First-principles data

compound	case	theory	remark	surface-normal component of the infrared intensity per cell [km/mol]
(2×1) Si(001) with H termination everywhere else	band of the antisymmetric deformation of SiH3 bonded to Ge (mixed with the antisymmetric deformation of SiH3 bonded to Si; 2 modes per cell) at the reacting site after the step Si2H6(g) → SiH3* + SiH3* (at the two atoms of one dimer (bare Si and bare Ge)), computational cell 2.4 nm² in area	PBEsol	not checked against measurements; the product may have lower forms	6.1